Crystal	Case	Theory	Remark	Result
fluorinated (111) facet of bixbyite-structured In₂O₃ carrying 3.4 bridging fluorine atoms per square nanometer, after taking up 4.5 HF per square nanometer	A = 1.78 nm² per surface cell	r2SCAN+rVV10	a rebuilt layer, which a real surface needn't reach; from a provisional projection	average ICOHP per intact O–In backbond prior to modification, for raised surface O coordinated to 2 added H -4.10 eV; average ICOHP of the intact O–In back bonds after modification for a lifted surface O atom bonded to 2 added H -3.17 eV
surface formed by adsorbing HCl on bare InP(110) at an areal density of 6.1 nm⁻²	A = 1.47 nm² per surface cell	r2SCAN+rVV10	a rebuilt layer, which a real surface needn't reach; from a provisional projection	mean ICOHP in the starting surface of the phosphorus–indium back bonds that remain intact, surface P subsequently bonded to 1 added H -4.69 eV; final-state average ICOHP of the unbroken back bonds to In of surface P atoms having 1 added H neighbors -4.48 eV